- FePd2Au (space group I4/mmm): r2SCAN meta-GGA (remark: the crystal is unstable) energy given off on taking up solid S 0.94 eV per S atom
- Co4As11Te (space group Cm, monoclinic): r2SCAN meta-GGA (remark: the crystal is unstable) energy given off on taking up solid S 2.39 eV per S atom